scalar-relativistic CCSD(T) gives a pair of neutral He and S atoms in vacuum (lowest state identified, atoms colliding head-on, vs. initial relative kinetic energy) (remark: not checked against measurements) a turning-point distance for a collision energy of 1000 eV of 0.1762 Å and a turning-point distance for a collision energy of 3000 eV of 0.0893 Å.